Calculated properties

HSE06 run on Li1 O10 Pa4 [I4/m] finished: max abs(m) in Pa atomic spheres = 0.43 μ_B
HSE06 run on O8 Pt4 Rb1 [R-3m] finished: max abs(m) in Pt atomic spheres = 0.44 μ_B
HSE06 run on Ac1 O6 Rh1 Sb1 [P-31c] finished: max abs(m) in O atomic spheres = 0.11 μ_B
HSE06 run on F12 Na6 Zn1 [R-3] finished: max abs(m) in F atomic spheres = 0.50 μ_B, max abs(m) in Zn atomic spheres = 0.30 μ_B
HSE06 run on Co3 S8 [R-3] finished: max abs(m) in Co atomic spheres = 0.91 μ_B
HSE06 run on MgCr2O2(PO4)2 [Fddd] finished: max abs(m) in Cr atomic spheres = 2.08 μ_B, max abs(m) in O atomic spheres = 0.45 μ_B
HSE06 run on Cu3 F12 Li4 Na1 [Im-3] finished: max abs(m) in Cu atomic spheres = 0.82 μ_B
HSE06 run on Ce3 Cs4 Na1 Se8 [R-3m] finished: max abs(m) in Ce atomic spheres = 1.00 μ_B
HSE06 run on Na1 O6 Pd1 Te1 [P-31c] finished: max abs(m) in O atomic spheres = 0.29 μ_B, max abs(m) in Pd atomic spheres = 0.24 μ_B
HSE06 run on Co1 Fe1 O6 Y2 [C2/m] finished: max abs(m) in Fe atomic spheres = 3.97 μ_B, max abs(m) in Co atomic spheres = 0.13 μ_B
HSE06 run on Ca1 F6 Na1 Rb2 [Fm-3m] finished: max abs(m) in F atomic spheres = 0.17 μ_B
HSE06 run on Ba3 Hf1 O9 Rh2 [P-3m1] finished: max abs(m) in Rh atomic spheres = 0.59 μ_B, max abs(m) in O atomic spheres = 0.16 μ_B
HSE06 run on Cd1 F12 Na6 [R-3] finished: max abs(m) in F atomic spheres = 0.50 μ_B, max abs(m) in Cd atomic spheres = 0.21 μ_B
HSE06 run on VF3 [C2/c] finished: max abs(m) in V atomic spheres = 1.54 μ_B
HSE06 run on F6 K1 Pd1 [R-3m] finished: max abs(m) in Pd atomic spheres = 0.49 μ_B
HSE06 run on O6 Pt2 Y1 [P-31m] finished: max abs(m) in O atomic spheres = 0.37 μ_B, max abs(m) in Pt atomic spheres = 0.18 μ_B